Simulation summary

formula & functional & remark & E_ad, free-atom reference (negative for exothermic adsorption) [eV] \\
\hline
F/Pt(100) (single adatom) & r2SCAN+rVV10 & not checked against measurements & -3.395 \\
a single Bi adatom on W(100) & PBEsol & the same calculation in r2SCAN+rVV10 missed its lab check on metal adatoms & -5.149 \\
individual Co adatom on Cu(100) in the presence of 0.25 ML of coadsorbed N & RPBE & the same calculation in r2SCAN+rVV10 missed its lab check on metal adatoms; the adatom is metastable, as it's lower once it enters or rearranges the surface; the added element's arrangement is assumed & -2.951 \\
a single Mg adatom on Al(110) & PBEsol & the same calculation in r2SCAN+rVV10 missed its lab check on metal adatoms & -1.733 \\